LiMgPdSn in F-43m
functional: PBEsol
lowest q = 0 optical phonon frequency ν_opt (minus sign if imaginary): 129.8 cm^-1

monoclinic Si₂GeO₆ in C2, No. 5, +1.6% biaxial strain in the (010) plane, other dimensions held
functional: r2SCAN
calculated lowest direct band-gap energy E_dir: 5.281 eV

InGaN2 in P3m1, -1.5% biaxial strain in the (11-20) plane
functional: AM05
mh* (harmonic average over directions): 0.166 m0
strain-induced change in total energy: 5.122 meV per atom
average in-plane stress (tensile positive): -4.058 GPa

rhombohedral Mn₃TeO₆ in R3, No. 146
functional: PET-OMat-S (machine-learned potential)
c44: 43.38 GPa
Poisson's ratio (Hill): 0.331
longitudinal sound velocity vl (polycrystalline): 6.058 km/s
speed of sound (shear waves, polycrystal): 3.047 km/s
Debye temperature from elastic constants: 442.0 K

MgSiAs2 in Pna21
functional: PET-OMAD-S (machine-learned potential)
remark: without LO-TO splitting
maximum zone-center phonon frequency (no LO-TO splitting): 400 cm^-1

Ti2ZrNbGe2Si6 in C222, -1.6% biaxial strain in the (010) plane
functional: PW91
average DOS within approximately ±0.4 eV of the Fermi level: 0.302 states/eV per atom

orthorhombic SrMnPbO₄ in P2₁2₁2₁, No. 19
functional: PBE+U
magnetization M: 0.43 μ_B/atom

tetragonal Sr₂RuSnO₆ in P4/mmm, No. 123
functional: MACE-MPA-0 (machine-learned potential)
remark: without LO-TO splitting
maximum zone-center phonon frequency (no LO-TO splitting): 741 cm^-1